Simulation summary

Compound & Symmetry & Theory & Result \\
\hline
Pd2Hg5 & P4/mbm & r2SCAN & resistivity times mean free path along worst axis 14.5 ×10⁻¹⁶ Ω m² \\
Hf$_{3}$PTe$_{3}$ & I4$_{1}$32, #214 & r2SCAN & computed band gap with spin-orbit coupling 0.00 eV \\
PaMo$_{2}$O$_{8}$ & Cm, #8 & r2SCAN & magnetisation 0.061 T \\
KTh$_{2}$(PO$_{4}$)$_{3}$ & C2/c, #15 & r²SCAN shifted to the HSE06 gap & onset of direct absorption at 1 per μm 7.16 eV; computed onset above band gap 0.15 eV; onset of direct absorption at 10 per μm 7.45 eV; direct absorption at 589 nm 0.00 per μm; efficiency of an ideal solar cell 0.5 μm thick by direct absorption 0.0 % \\